Simulation summary

According to r2SCAN+rVV10, RbLiZrTe3 (No. 11) has an enthalpy of formation of -1.18 eV per atom.

According to r2SCAN, K2Zr(PO4)2 (No. 147) has an electron band mass of 7.10 m₀.

According to r2SCAN, CsCuCdF6 (No. 74) has an electron band mass of 2.80 m₀.

At the r2SCAN level, Sc2HfPt3 (No. 71) shows an interband ε2 at 0.5 eV of 45, an interband ε2 at 0.75 eV of 36, an interband ε2 at 1 eV of 31, an interband ε2 at 1.25 eV of 22, an interband ε2 at 1.5 eV of 22 and an interband ε2 at 2 eV of 20.